Simulation summary

When TaRuP (space group Pnma) is calculated with r2SCAN+rVV10, the bulk modulus B$_0$ is 291 GPa.
We ran the study of a defect in DD-RSH-CAM (with r2SCAN+rVV10's lattice and size correction) on interstitial H in SnO (space group Pmn21) and found that its DD-RSH-CAM acceptor transition level of the defect relative to the valence band maximum is 1.80 eV, its distance of the deepest charge transition level from the closer band edge, calculated with DD-RSH-CAM is 0.65 eV, its E$_C$ − E$_D$ of interstitial hydrogen (DD-RSH-CAM) is 0.65 eV and its DD-RSH-CAM defect formation energy of the +1 hydrogen interstitial at the valence band edge (relative to gaseous H$_2$) is -0.12 eV.
We ran r2SCAN+rVV10 on BaAs$_2$ (space group Pc) and found that its bulk modulus B$_0$ is 38 GPa.
We ran r2SCAN on MnFe$_3$Ga$_2$ (space group Cmmm) and found that its total magnetic moment per atom is 1.79 Bohr magnetons per atom.
We ran r2SCAN on Mn5Ga3 (space group P4/mmm) and found that its mass per unit volume is 7.16 g/cm3, its E$_{hull}$ (compound itself excluded from the hull) is 16 meV per atom, its crystal binding energy relative to isolated atoms is 3.27 eV atom⁻¹ and its DOS at E$_F$ is 0.57 per eV per atom.
We ran HSE06 on orthorhombic perovskite LaGaO$_3$ and found that its E$_{form}$ is -2.80 eV atom⁻¹.
When orthorhombic Y$_3$Ge$_5$ is calculated with r2SCAN (remark: with most of the surface rearranged), the elongation of the equilibrium morphology is 1.03, the Wulff shape flatness is 1.02, the dominant facet family's share of the equilibrium crystal shape (ECS) area is 28 %, the surface energy weighted by Wulff facet area fractions is 0.88 J m⁻², the E$_f$ of a 5 nm nanoparticle is -0.624 eV atom⁻¹ and the particle sphericity from the Wulff construction is 0.94.
When cubic perovskite PbTiO$_3$ is calculated with r2SCAN, without spin-orbit coupling, over all directions, the m$_e$* is 0.76 mₑ.
When PrIr3B2 (space group P6/mmm) is calculated with r2SCAN+rVV10, the elongation of the equilibrium morphology is 1, the Wulff shape flatness is 1.32, the dominant facet family's share of the equilibrium crystal shape (ECS) area is 31 %, the surface energy weighted by Wulff facet area fractions is 2.19 J m⁻², the E$_f$ of a 5 nm nanoparticle is -0.445 eV atom⁻¹ and the particle sphericity from the Wulff construction is 0.94.
We ran r2SCAN on CdGa4Sb4Se (space group Imm2) and found that its total magnetic moment per atom is 0.00 Bohr magnetons per atom.
When the (311) facet of MoAlGe (space group F222) is calculated with the study of adsorption in HSE06+D4 (starting from r2SCAN's structures) (remark: on one of two sides that nearly tie), the energy of adsorption of CO from the D4-corrected HSE06 hybrid functional is -2.45 eV.
We ran the study of adsorption in HSE06+D4 (starting from r2SCAN's structures) on the (10-10) surface of Zn2InGaO5 (space group P63/mmc) and found that its energy of adsorption of H$_2$O from the D4-corrected HSE06 hybrid functional is -1.20 eV, its energy of adsorption of NH$_3$ from the D4-corrected HSE06 hybrid functional is -1.35 eV and its adsorption energy of H$_2$O relative to that of NH$_3$ at the HSE06-D4 level is 0.15 eV.
When the (10$\bar{1}$) facet of BaBiBS$_4$ (space group C2/m) is calculated with r2SCAN+rVV10, the surface energy σ is 0.34 J m⁻².
When CuZn2AlTe4 (space group I-42m) is calculated with HSE06+D3, the cell volume per atom is 26.9 Å³ per atom.
When ScNi$_{27}$Si$_{26}$ (space group Pm$\bar{3}$m) is calculated with r2SCAN, the E$_{form}$ is -0.26 eV atom⁻¹.
We ran r2SCAN on Y$_3$Ni$_6$Ga$_2$ (space group Im$\bar{3}$m) and found that its bulk modulus B$_0$ is 112 GPa.
We ran r2SCAN+U on Ba$_2$ScMoO$_6$ (space group I4/mmm) and found that its shear modulus μ is 89 GPa and its modulus of elasticity is 226 GPa.
We ran r2SCAN on B2 RhAl (space group Pm$\bar{3}$m) and found that its cell volume per atom is 13.2 Å³ per atom.
When Fe$_2$Ni$_3$ (space group I4/mmm) is calculated with r2SCAN+rVV10, the max. atomic moment is 2.95 μ_B, the μ_0M_s is 1.65 T, the magnitude of the spin polarisation of the Fermi-level density of states is 55 % and the energy change from FM to the most stable non-FM ordering is 31 meV per magnetic atom. In experiments on Fe0.4Ni0.6 (alloy, Fm-3m), the saturation moment per atom is 1.45 μB.
We ran r2SCAN on InHf3N2 (space group P63/mmc) and found that its cell volume per atom is 14.9 Å³ per atom.
We ran DD-RSH-CAM, as a correction to r2SCAN+rVV10 on the (10$\bar{1}$4) facet of Ca$_2$Mg(CO$_3$)$_3$ (space group P$\bar{3}$c1) and found that its ionization energy (IE) calculated with the DD-RSH-CAM hybrid functional is 9.40 eV and its DD-RSH-CAM electron affinity is -0.56 eV.
We ran r2SCAN on the (11-2) surface of HgO2 (space group C2/m) and found that its surface energy σ is 0.37 J m⁻².
When cuspidine-type La$_4$Ga$_2$O$_9$ is calculated with HSE06, the E$_{form}$ is -3.08 eV atom⁻¹.
We ran r2SCAN on the (20$\bar{1}$) facet of RbAlTi$_3$O$_8$ (space group Cm) (remark: may be polar) and found that its surface energy σ is 1.31 J m⁻².
When BiPdS (space group P2$_1$3) is calculated with r2SCAN, the mass per unit volume is 9.03 g/cm3, the E$_{hull}$ (compound itself excluded from the hull) is -5 meV per atom, the crystal binding energy relative to isolated atoms is 3.51 eV atom⁻¹ and the DOS at E$_F$ is 0.34 per eV per atom.
When the (101) facet of Ag$_2$CdSiTe$_3$Se (space group P1) is calculated with r2SCAN, the surface energy σ is 0.26 J m⁻².
When Hg$_2$GeTe$_4$ (space group I$\bar{4}$) is calculated with r2SCAN, the E$_{form}$ is -0.15 eV atom⁻¹.
When LaGa (space group C2/m) is calculated with r2SCAN+rVV10, the E$_{form}$ is -0.69 eV atom⁻¹.
When Hg2CdZnS4 (space group I-4) is calculated with r2SCAN+rVV10, the calculated band-gap energy is 0.79 eV.
We ran r2SCAN on SrMgAg (space group Pnma) and found that its E$_{form}$ is -0.23 eV atom⁻¹.
When Pt$_6$InSn (space group Fm$\bar{3}$m) is calculated with r2SCAN, the bulk modulus B$_0$ is 221 GPa.
We ran r2SCAN+rVV10 on Ga$_2$BiP (space group P$\bar{4}$m2) and found that its calculated band-gap energy is 0.00 eV.